DFT results

At the MACE-MPA-0 (machine-learned potential) level, TaIrCo4 in F-43m (-1.5% biaxial strain in the (001) plane) shows an energy relative to the unstrained cell of 7.384 meV/atom and a mean in-plane stress, positive in tension of -6.460 GPa.
At the HSE06+D3 level, PbIBr2 in C2/m, #12 shows a volume of 48 Å³ per atom.